{"formula": "substitutional tin (Sn_Zn) with additional hydrogen near the a-Al2O3/a-InGaZn4O7 heterointerface", "case": "2.3 Å into the amorphous InGaZn4O7 from interface 1", "xc": "r2SCAN", "remark": "one site in one model; one charge is only metastable; the glass itself may hold the carrier; the same calculation in HSE06 missed its lab check", "Fermi level above the amorphous InGaZn4O7 VBM at which charge states +3 and +1 have equal formation energy [eV]": 1.71}
{"formula": "interstitial O near the interface of amorphous HfO2 on amorphous InGaZn4O7", "case": "1.9 Å into the amorphous HfO2 from interface 1, bonded to 2 Hf + 1 O at charge +2, bonded to 4 Hf at charge -2", "xc": "HSE06", "remark": "one site in one model; the glass itself may hold the carrier; not converged with the cell's size; this method missed its lab check", "Fermi level above the amorphous InGaZn4O7 VBM at which charge states +2 and +1 have equal formation energy [eV]": 0.85, "CTL (+2/+1) depth below the a-InGaZn4O7 CBM [eV]": 1.63, "Fermi level above the amorphous HfO2 VBM at which charge states +2 and +1 have equal formation energy [eV]": 0.61, "CTL (+2/+1) depth below the a-HfO2 CBM [eV]": 4.95}